First-principles data

Q: What does binary-encounter-Bethe (BEB) theory on G0W0 levels//ωB97X-D3(BJ) give for gaseous TiCl4 (name: titanium tetrachloride) (remark: not checked against measurements)?
A: The total electron impact ionisation cross-section at 12 eV is 0.00326 Å², the total electron impact ionisation cross-section at 15 eV is 1.92 Å², the total electron impact ionisation cross-section at 20 eV is 6.13 Å², the total electron impact ionisation cross-section at 30 eV is 11.5 Å², the total electron impact ionisation cross-section at 50 eV is 15.7 Å² and the total electron impact ionisation cross-section at 70 eV is 16.5 Å².

Task: estimate the DD-r²SCAN result for an iron atom occupying a lanthanum lattice site (FeLa) in A-La₂O₃ (net spin 5 μB at charge 0 and 4 μB at charge -1) (remark: the host also self-traps holes; such values missed their lab check).
Answer: vertical transition energy for radiative hole capture, initial charge state -1 1.82 eV and vertical excitation energy from the VBM to the defect level, initial charge state 0 5.06 eV

Task: estimate the HSE result for an yttrium atom occupying a zirconium lattice site (YZr) in monoclinic ZrO₂ in P2₁/c (net spin 2 μB at charge +1 and 1 μB at charge 0, in a metastable form at charge +1) (remark: the same atoms are lower as another defect; from an extrapolated curve; such values missed their lab check).
Answer: ΔE_rel at q = +1, initial geometry q = 0 1.07 eV and S (q = +1, from the q = 0 geometry) 28

Q: What does DD-r²SCAN give for Cl on C's site next to interstitial F in 4H-SiC in P63mc (on the hexagonal site of C, net spin 0 μB at charge 0 and 1 μB at charge -1, in a metastable form at charge 0)?
A: The offset ΔQ of the potential energy curve minima for charge states 0 and -1 is 1.62 amu^½ Å and the ΔR_max between charge states 0 and -1 is 0.26 Å.

Task: estimate the HSE result for a Si atom (bonded to 4 O at 1.60 to 1.68 Å; 4.1 Å from the defect's centre; 0.9 Å into the amorphous SiO2 from the SiO2/Hf0.5Zr0.5O2 interface nearest the channel's lower face) at interstitial H (charge +1; 1.2 Å into the amorphous SiO2 from the SiO2/Hf0.5Zr0.5O2 interface nearest the channel's lower face) in a stack of Hf₀.₅Zr₀.₅O₂ on Si(001) with an interfacial SiO₂ layer (remark: one small model of the interface).
Answer: Si IAO charge (ground state) 1.77 e

Task: estimate the DD-RSH-CAM result for Sc on Si's site in alpha-quartz SiO2 in P3221 (remark: less sure for a partly filled d or f shell; the carriers may be the host's own; a charge may not be stable; the host's gap may be too wide; this method missed its lab check).
Answer: (1+/0) donor level above the valence band 2.97 eV and (1+/0) donor level below the conduction band 8.00 eV

Task: estimate the r²SCAN+rVV10//rev-vdW-DF2 result for the elementary step CH₃C(C)NCCH₂* → CH₃CC* + CH₂CN* over Al/Cu-terminated η2-CuAl(001) with lattice axes ordered b < c < a (remark: not checked against measurements).
Answer: surface reaction energy ΔE, each adsorbate in its own cell 0.11 eV

Task: estimate the r²SCAN + transition-state theory with a kT/h prefactor result for a Si dangling bond (backed by two Si and one O) near the interface of Al2O3 on Si(001) (0.6 Å into the Si from interface 1, the upper (001) face of Si against Al2O3, total charge -1, reaction: Si-H + H in a bond of the channel → bare Si + H2) (remark: one path at one site in one model; the bonds that change differ from those named; the same calculation in HSE06 missed its lab check).
Answer: log10(k_forward [s⁻¹]), ZPE included, at 125 °C 1.7, log10(k_forward [s⁻¹]), ZPE included, at 400 °C 6.5, zero-point-corrected log10 of the reverse reaction rate in s⁻¹ at 125 °C 1.0 and zero-point-corrected log10 of the reverse reaction rate in s⁻¹ at 400 °C 6.1